Simulation summary

CaF2 (calcium difluoride) in P-62m, H_i (q = 0) center, 27-atom cell / r2SCAN+D3(BJ) / net spin moment of the cell 1 μB / largest spin moment on one atom 0.441 μB
Ca3Pt4Ga2 in C2/m / GGA-PBEsol / energy of formation -0.86 eV per atom